Computed values

Calculations on Pb2TeBrCl (C2/m) with rVV10 yield an electron effective mass m* of 0.23 m₀.
With r2SCAN, we obtain for Al5P3Sb2 (R3m) (remark: doubtful: two programs disagree under PBEsol) a c-axis lattice thermal conductivity at room temperature of 16.36 W/(m·K).
Calculations on monoclinic NbMoS₄ (Pm) with LDA (remark: doubtful: it includes the strain energy of another functional's geometry) yield an energy of mixing ΔE_mix (reference states: MoS₂ and NbS₂, both in space group R3m) of 3.417 meV atom⁻¹.
With B1WC, we obtain for yavapaiite-type BaGeP₂O₈ a theoretical minimum vertical band gap of 6.415 eV.